First-principles data

We ran r²SCAN on Fe3Ti on amorphous ZrO2 (remark: a learned potential made the glass) and found that its metal work function after separation from the dielectric is 3.75 eV and its unrelaxed work of separation is 3.08 J/m^2. When the Pb (110) [Fm-3m]/InI (010) [Cmcm] contact is calculated with r²SCAN+rVV10 with HSE06 band edges (remark: this method failed a lab check: a barrier's change between two metals on one substrate), the Φ_Bn is 0.540 eV and the Φ_Bp is 0.876 eV.